| formula | space group | case | method | remark | result |
|---|---|---|---|---|---|
| B2PN | P-4m2, No. 115 | substitutional Si impurity at the B site, 12.5% Si | DFT-r2SCAN | - | calculated energy of the lowest unoccupied state relative to the highest occupied state 0.000 eV |
| BiSb3Te6 | Pm | - | MACE-MPA-0+D3(BJ) (machine-learned potential) | without LO-TO splitting | highest optical phonon frequency at Γ 172 1/cm |
| Al4GaYN6 | Cm, No. 8 | neutral Ga on the Al site (site 4 of 4), 36-atom cell, from the pure elements | PET-OMat-S (machine-learned potential) | - | defect formation enthalpy ΔH_f 1.90 eV |
| rock-salt SnSe | Fm-3m | neutral Sn-on-Se antisite, 32-atom cell, Sn-rich | vdW-DF-cx | doubtful: it includes the strain energy of another functional's geometry | defect formation enthalpy ΔH_f 0.66 eV |
| Ca4Cl5F3 | P-43m, No. 215 | - | DFT (LDA) | doubtful | direction-averaged hole mass m_h (harmonic mean) 0.928 m0 |
| ordered Cs0.5K0.5Br | R-3m, No. 166 | (11-20) surface, 9.9 Å film | PW91 | - | IP 5.50 eV |
| AgAuRe2O8 | I-4 | - | DFT (LDA) | doubtful: it includes the strain energy of another functional's geometry | mixing energy relative to AgReO4 and AuReO4 in the I41/a structure -0.175 meV per atom |
| LiNiO2 (lithium nickel oxide) | C2/m, No. 12 | (100) surface, 9.5 Å film | DFT-PBEsol | - | electron affinity χ 6.30 eV |